DFT results

| Formula | Symmetry | Method | Remark | Magnetic moment [μB/atom] |
|---|---|---|---|---|
| AcPo | Fm-3m | DFT-PBE | - | 0.00 |
| Ce<sub>4</sub>H<sub>7</sub>N<sub>7</sub> | Cm | DFT-r2SCAN | - | 0.00 |
| Hf2N2Te | I4/mmm | r²SCAN+rVV10 | - | 0.00 |
| Sn<sub>3</sub>Hf<sub>5</sub>Mg<sub>2</sub>B<sub>6</sub> | R3m | DFT-r2SCAN | - | 0.00 |
| CaY2Cu3Si3 | P-6m2 | DFT-r2SCAN | - | 0.00 |
| AlLuB<sub>2</sub>O<sub>6</sub> | C2/c | DFT-r2SCAN | - | 0.00 |
| zircon-type NbBO<sub>4</sub> | - | r²SCAN+D4 | - | 0.00 |
| La<sub>2</sub>CaSe<sub>4</sub> | I-42d | DFT-r2SCAN | - | 0.00 |
| CsAs<sub>4</sub>O<sub>6</sub>I | P6/mmm | HSE06+D3 | - | 0.00 |
| tetragonal indium(II) telluride | I4/mcm | r²SCAN+rVV10 | - | 0.00 |
| AgGeSb<sub>2</sub>Te<sub>5</sub> | P3m1 | r²SCAN+D4 | - | 0.00 |
| La<sub>7</sub>Te<sub>8</sub> | Fm-3m | r²SCAN+rVV10 | - | 0.00 |
| La<sub>2</sub>SbP | R-3m | r²SCAN+rVV10 | - | 0.00 |
| WZr<sub>2</sub>B<sub>6</sub> | P6/mmm | DFT-r2SCAN | the magnetic order is undecided | 0.05 |
| Cs<sub>5</sub>C<sub>8</sub> | R-3m | r²SCAN+rVV10 | - | 0.05 |
| gadolinium oxide fluoride | R-3m | DFT-r2SCAN | - | 0.00 |